Computed values

At the HSE06+D3(BJ) level, an O dangling bond (backed by two Al) with added H near the interface of amorphous Al2O3 on monolayer MoS2 (2.0 Å into the amorphous Al2O3 from interface 2) (remark: one site in one model; shallow levels aren't counted; a lower structure may be missing; a lower state of another sort isn't counted) shows a stable charge state across the band gap of monolayer MoS2 of 0.00 e.
At the HSE06+D3(BJ) level, an N vacancy near the interface of h-BN on monolayer MoS2 (5.1 Å into the h-BN from interface 2, at a site bonded to 3 B) (remark: one site in one model; shallow levels aren't counted) shows a stable charge state across the band gap of monolayer MoS2 of 1 e.
At the HISS level, V_O near the a-HfO2/1L-MoS2 interface (2.1 Å into the amorphous HfO2 from interface 1, at a site bonded to 3 Hf) (remark: one site in one model; shallow levels aren't counted; a lower structure may be missing) shows a stable charge state across the band gap of monolayer MoS2 of 2 e.